{"compound": "cubic PtZn3", "space_group": "Pm-3m", "system": "neutral Zn antisite on the Pt site (Zn_{Pt}), calculated in a cell of 32 atoms", "method": "r2SCAN meta-GGA", "mean radial shift ⟨Δr⟩ of the defect's first neighbours (negative if inward) [Å]": 0.002, "largest host-atom relaxation distance [Å]": 0.003}
{"compound": "tetragonal Ti2MnIr2NiAl2", "space_group": "P-4m2", "system": "Pt on the Ir site (Pt_{Ir}) (site 1 of 2), 1 in every 8 substituted", "method": "mBEEF", "remark": "doubtful: it includes the strain energy of another functional's geometry", "substitution energy E_sub [eV]": -0.21}